* polar orthorhombic (Pca21) Hf0.5Zr0.5O2 with Ca on 3.12% of the cation sites and compensating vacancies on 1.56% of the O sites, (001) film at 0% biaxial strain, one quasi-random Zr16Hf15CaO63 cell: r2SCAN (remark: not checked against measurements) mean static relative permittivity at constant strain 23.7, out-of-plane static dielectric constant at fixed strain 25.4, one third of the trace of the optical dielectric tensor 4.81, static dielectric constant along the long a axis at fixed strain 20.5, clamped static relative permittivity along b 25.2, εcc(0) at fixed strain, c being the polar axis 25.4
* Sc/Mo co-substituted ZrO2 (monoclinic, P21/c) with cation fractions of 6.25% and 3.12%, respectively, σ = 0, single SQS configuration, Zr29Sc2MoO64: r2SCAN mean static relative permittivity at constant strain 20.7, smallest eigenvalue of the static εr tensor at zero strain change 16.7, middle principal static relative permittivity at fixed strain 21.6, largest principal static εr at constant strain 23.7
* ZrO2 (polar orthorhombic, No. 29) doped with Lu and Nb on 6.25% and 6.25% of the cation sites respectively, σ = 0, single SQS configuration, Zr28Lu2Nb2O64: PBEsol mean static relative permittivity at constant strain 27.0, static dielectric constant along the long a axis at fixed strain 23.3, clamped static relative permittivity along b 29.8, εcc(0) at fixed strain, c being the polar axis 28.0
* Mn-doped m-Hf0.5Zr0.5O2 (P21/c), 3.12 cat% Mn, with 1.56% compensating O vacancies, σ = 0, single SQS configuration, Zr16Hf15MnO63: PBEsol mean static relative permittivity at constant strain 19.3, smallest eigenvalue of the static εr tensor at zero strain change 16.2, middle principal static relative permittivity at fixed strain 20.1, largest principal static εr at constant strain 21.7
* 8-formula-unit anatase TiO2 supercell with 1 Hf substituted for Ti, epitaxial (001) film at -2% misfit strain, P-42m symmetry, undistorted anatase axes with a ≤ b, single-domain state at 0 K, strain held fixed: PBEsol (remark: the same calculation in r2SCAN+rVV10 missed its lab check; its symmetry isn't settled) mean static relative permittivity 37.7, static dielectric constant εs normal to the film plane 26.3, εa(0) 43.4, static dielectric tensor component εbb 43.4, static permittivity parallel to the c axis 26.3
* rutile TiO2, (111) film clamped to the lattice of WO2, space group C2/c, the ideal rutile cell's axes a ≤ b, single domain at 0 K and fixed strain: LDA (remark: the same calculation in r2SCAN+rVV10 missed its lab check; undoped rutile TiO2 comes out much too soft) mean static relative permittivity 84.4, static dielectric constant εs normal to the film plane 89.5, εa(0) 62.6, static dielectric tensor component εbb 62.6, static permittivity parallel to the c axis 128
* polar orthorhombic (Pca21) Hf0.5Zr0.5O2 with Zn on 3.12% of the cation sites and compensating vacancies on 1.56% of the O sites, (001) film at 0% biaxial strain, one quasi-random Zr16Hf15ZnO63 cell: r2SCAN (remark: not checked against measurements) mean static relative permittivity at constant strain 23.7, out-of-plane static dielectric constant at fixed strain 25.5, one third of the trace of the optical dielectric tensor 4.83, static dielectric constant along the long a axis at fixed strain 20.3, clamped static relative permittivity along b 25.3, εcc(0) at fixed strain, c being the polar axis 25.5
* polar orthorhombic (Pca21) HfO2 with Ba on 3.12% of the cation sites and compensating vacancies on 1.56% of the O sites, (001) film at 0% biaxial strain, one quasi-random Hf31BaO63 cell: PBEsol (remark: not checked against measurements) mean static relative permittivity at constant strain 22.6, out-of-plane static dielectric constant at fixed strain 23.2, one third of the trace of the optical dielectric tensor 5.11, static dielectric constant along the long a axis at fixed strain 20.5, clamped static relative permittivity along b 24.2, εcc(0) at fixed strain, c being the polar axis 23.2
* ZrO2:Ge (Pca2₁, Ge on 6.25% of cation sites), (001) film, -2% biaxial strain, one Zr30Ge2O64 SQS: r2SCAN (remark: not checked against measurements) mean static relative permittivity at constant strain 25.3, out-of-plane static dielectric constant at fixed strain 30.4, one third of the trace of the optical dielectric tensor 4.99, static dielectric constant along the long a axis at fixed strain 19.8, clamped static relative permittivity along b 25.8, εcc(0) at fixed strain, c being the polar axis 30.4
* polar o-phase of HfO2 (Pca2₁), fully relaxed cell: HSE06 mean static relative permittivity at constant strain 20.8, static dielectric constant along the long a axis at fixed strain 18.4, clamped static relative permittivity along b 22.6, εcc(0) at fixed strain, c being the polar axis 21.3
* tetragonal (P42/nmc) phase of ZrO2 doped with Er on 6.25% of cation sites, with 1.56% of the O sites vacant for charge compensation, polar-phase (111) in-plane lattice, ε∥ = +2%, this phase in its lowest-energy epitaxial orientation, single quasirandom Zr30Er2O63 supercell: LDA (remark: the same calculation in r2SCAN+rVV10 missed its lab check; the tetragonal cell is distorted, and is tetragonal only on average) mean static relative permittivity at constant strain 34.2, clamped out-of-plane static dielectric constant, with the fourfold axis tilted about 55° from the normal 26.3, smallest eigenvalue of the static εr tensor at zero strain change 21.5, middle principal static relative permittivity at fixed strain 32.7, largest principal static εr at constant strain 48.4
* Sc/W co-substituted HfO2 (monoclinic, P21/c) with cation fractions of 6.25% and 3.12%, respectively, σ = 0, single SQS configuration, Hf29Sc2WO64: LDA mean static relative permittivity at constant strain 18.0, smallest eigenvalue of the static εr tensor at zero strain change 14.5, middle principal static relative permittivity at fixed strain 18.7, largest principal static εr at constant strain 20.8
* perovskite SrHfO3 with 2 substitutional Ta_Hf and 1 V_Sr in 8 formula units, lowest-energy config. found, stress = 0, SG P1, pseudocubic a ≤ b ≤ c, single domain, 0 K, const. strain: PBEsol (remark: the same calculation in r2SCAN+rVV10 missed its lab check; the cell is polar, so this may be a frozen ferroelectric's response) mean static relative permittivity 37.5, εa(0) 37.8, static dielectric tensor component εbb 38.8, static permittivity parallel to the c axis 36.0
* monoclinic Hf0.5Zr0.5O2, space group P21/c, σ = 0, single SQS configuration, Hf16Zr16O64: r2SCAN mean static relative permittivity at constant strain 18.8, smallest eigenvalue of the static εr tensor at zero strain change 15.5, middle principal static relative permittivity at fixed strain 19.6, largest principal static εr at constant strain 21.4
* monoclinic (P21/c) ZrO2 with Yb on 6.25% of the cation sites and compensating vacancies on 1.56% of the O sites, stress-free, one quasi-random Zr30Yb2O63 cell: LDA mean static relative permittivity at constant strain 19.1, smallest eigenvalue of the static εr tensor at zero strain change 15.8, middle principal static relative permittivity at fixed strain 19.8, largest principal static εr at constant strain 21.5
* tetragonal (P42/nmc) phase of HfO2 doped with Sm on 6.25% of cation sites, with 1.56% of the O sites vacant for charge compensation, σ = 0, single SQS configuration, Hf30Sm2O63: r2SCAN+rVV10 (remark: this method missed its lab check; the tetragonal cell is distorted, and is tetragonal only on average) mean static relative permittivity at constant strain 34.8, smallest eigenvalue of the static εr tensor at zero strain change 24.7, middle principal static relative permittivity at fixed strain 35.4, largest principal static εr at constant strain 44.3